DFT results

According to DFT-HSE06, tetragonal LuSbO4 (space group I4_1/amd, no. 141) has a crystal density of 6.988 g/cm3, a lattice parameter along the a axis of 7.152 Å and a c-axis length of 6.703 Å.

According to DFT (LDA), orthorhombic Sn3Sr4Si (space group Pmm2, no. 25) (fixed Sr4Ga3Si cell) has a density of states N(E) averaged over approximately EF ± 0.2 eV of 0.454 states/eV per atom.